compound; system; theory; remark; result
α-cristobalite SiO2(101) with a single-silanol density of 4.9 nm⁻²; reaction O-H* + TiBr4 → O-TiBr3* + HBr (first ligand exchange), 1.63 nm² surface cell; transition-state theory on r²SCAN+rVV10; this method missed its lab check on barriers; "lg(k/s⁻¹) for passage over the barrier from the adsorbed state at 300 °C 7.3; lg(k/s⁻¹) for passage over the barrier from the adsorbed state at 400 °C 7.9"
H-terminated Si(001)-(2×1) except at the reaction site; reaction AsH2C(CH3)3(g) → AsHC(CH3)3* + H* (dissociative adsorption) at the two atoms of one dimer (bare Ge and bare Ge), surface cell area 2.36 nm²; transition-state theory on rev-vdW-DF2//r²SCAN+rVV10; r2SCAN+rVV10 missed its lab check on barriers; "common logarithm of the rate constant in s⁻¹ for the adsorbed reactant to cross the barrier at 400 °C 8.5; common logarithm of the rate constant in s⁻¹ for the adsorbed reactant to cross the barrier at 600 °C 9.5; common logarithm of the rate constant in s⁻¹ for the adsorbed reactant to cross the barrier at 800 °C 10.1; common logarithm of the rate constant in s⁻¹ for the adsorbed reactant to cross the barrier at 1000 °C 10.5"
H-terminated Si(001)-(2×1) except at the reaction site; reaction NH3(g) → NH2* + H* (dissociative adsorption) at neighbouring atoms of two dimers in one row (bare Si and bare Si), surface cell area 2.36 nm²; transition-state theory on HSE06-D3(BJ)//r²SCAN+rVV10; r2SCAN+rVV10 missed its lab check on barriers; "common logarithm of the rate constant in s⁻¹ for the adsorbed reactant to cross the barrier at 400 °C 10.0; common logarithm of the rate constant in s⁻¹ for the adsorbed reactant to cross the barrier at 600 °C 10.6; common logarithm of the rate constant in s⁻¹ for the adsorbed reactant to cross the barrier at 800 °C 11.0; common logarithm of the rate constant in s⁻¹ for the adsorbed reactant to cross the barrier at 1000 °C 11.3"